Computed values

Formula, Symmetry, System, Functional, Remark, Result
GaN, -, "rhodium interstitial (Rh_i), charge +1, spin 1, about C3v symmetry, nucleus: Ga with 4 N at 1.94 to 1.96 Å, 3.95 Å from the atom with the most spin, mean of 3 alike", HSE06, -, ⁶⁹Ga quadrupolar coupling constant C_Q 7.26 MHz; asymmetry parameter η 0.30; Voronoi spin population of the atom 0.010 electrons; atomic s spin population ρ_s (PAW sphere) 0.002 electrons; p contribution to the site's PAW-sphere spin magnetisation 0.006 electrons; d-projected spin magnetization within the atom's PAW sphere 0.001 electrons
β-Ga2O3, -, "beryllium incorporated on the gallium sublattice (BeGa), charge 0, spin 1/2, on the Ga site with 4 O at a mean 1.84 Å, about Cs symmetry, nucleus: Ga with 4 O at 1.82 to 1.86 Å, 3.24 Å from the atom with the most spin", PBEsol on HSE06 geometries, -, ⁶⁹Ga quadrupolar coupling constant C_Q -15.2 MHz; Voronoi spin population of the atom -0.001 electrons
corundum (Al2O3), -, "lanthanum–gallium defect pair (LaAl–GaAl), charge +2, spin 1, about C1 symmetry, nucleus: Ga with 5 O at 1.82 to 2.13 Å, part of the defect, 2.37 Å from the atom with the most spin", DD-PBE0 on HSE06 geometries, -, ⁶⁹Ga quadrupolar coupling constant C_Q 29.8 MHz; Voronoi spin population of the atom -0.007 electrons
AlN, -, "sulfur–gallium defect pair (SN–GaAl), charge 0, spin 1/2, about Cs symmetry, nucleus: Ga with 3 N at 1.96 to 1.97 Å, 1 S at 2.36 Å and 1 Al at 2.63 Å, part of the defect and with the most spin", HSE06, -, ⁶⁹Ga quadrupolar coupling constant C_Q 9.96 MHz; asymmetry parameter η 0.75; Voronoi spin population of the atom 0.296 electrons; atomic s spin population ρ_s (PAW sphere) 0.070 electrons; p contribution to the site's PAW-sphere spin magnetisation 0.103 electrons; d-projected spin magnetization within the atom's PAW sphere 0.028 electrons
4H-SiC, No. 186, "sulfur–gallium defect pair (SC–GaSi), 4H polytype, charge 0, spin 1/2, on the hexagonal site of C and the hexagonal site of Si, about C1 symmetry, nucleus: Ga with 3 C at 1.94 to 1.95 Å and 1 S at 2.28 Å, part of the defect, 3.63 Å from the atom with the most spin", r2SCAN on HSE06 geometries, may not be the lowest state of this charge; the cell is far too small for this state; sensitive to the k-mesh, ⁶⁹Ga quadrupolar coupling constant C_Q 68.7 MHz; Voronoi spin population of the atom 0.000 electrons